Computed values

r2SCAN+rVV10 run on Al7Te10 (R32) finished: band gap pressure coefficient = 50.7 meV/GPa, computed ∂Eg/∂(ln V) = -1.19 eV, computed V(∂Eg^dir/∂V) = -1.77 eV, bulk modulus = 23.5 GPa
r²SCAN run on HgCr2Se4 (Fd-3m) finished: nearest-neighbour bond length d(Cr–Se) = 2.55 angstrom, nearest-neighbour bond length d(Hg–Se) = 2.63 angstrom
r²SCAN run on La2PuN4 (Pbam) finished: V/N = 16.0 Å³ per atom
r2SCAN shifted to the HSE06 gap run on CaPdGeO5 (C2/c) finished: refractive index extrapolated to infinite wavelength = 2.38, ε_inf = 5.68, n(589 nm) = 2.86, birefringence Δn at long wavelengths = 0.048, birefringence Δn at 589 nm = 0.387, direct absorption onset at α = 1 μm⁻¹ = 2.03 eV
r²SCAN run on Ti5IrGa2 (I4/mmm) finished: net spin moment = 0.00 μB/atom
r²SCAN run on VGeSb (P4/nmm) finished: g(EF) = 0.26 per eV per atom
r²SCAN run on SrCa2SiO (P4/mmm) finished: g(EF) = 0.006 per eV per atom
r²SCAN run on Rh3Pt (C2/m) finished: per-atom electron population of the occupied Rh(4d) states = 8.1, centre of gravity of the occupied Rh 4d states with respect to the Fermi energy = -3.02 eV, per-atom electron population of the occupied Pt(5d) states = 8.8, centre of gravity of the occupied Pt 5d states with respect to the Fermi energy = -4.02 eV
r²SCAN run on Sc4BiP2 (Cmcm) finished: DOS at the Fermi level (SOC included) = 0.59 per eV per atom
r²SCAN run on Hf2ZrMn (Cmcm) finished: mean net atomic charge of Hf from Bader analysis = 0.35 e, mean net atomic charge of Zr from Bader analysis = 0.69 e, mean net atomic charge of Mn from Bader analysis = -1.38 e
r²SCAN run on Li3P11 (Cm) finished: VB1–VB2 splitting = 0.46 eV
r2SCAN+U run on NiPdF6 (R-3) finished: elastic constant C15 = 1.8 GPa